First-principles data

Calculations on Ho2Mo2C3 (space group C2/m) with DFT-r2SCAN yield a single-crystal elastic constant C46 of 11.1 GPa.